rock salt AlN with Li on 8.33% of the cation sites and Hf on 16.7% of the cation sites, stress-free, one quasi-random Al36Hf8Li4N48 cell; r²SCAN+rVV10; average effective coordination number of N 5.7; average first-shell bond length of N 2.065 angstrom
O vacancy decorated with 2 F atoms near the amorphous HfO2/amorphous SiO2 interface, within non-crystalline HfO2, 5.5 Å from interface no. 1; DFT-HSE06 (remark: one site in one model; not checked against measurements); binding energy relative to 2 separated F interstitials 4.7 Å deep in amorphous HfO2 (positive for binding), with the Fermi level at the a-HfO2 CBM -0.70 eV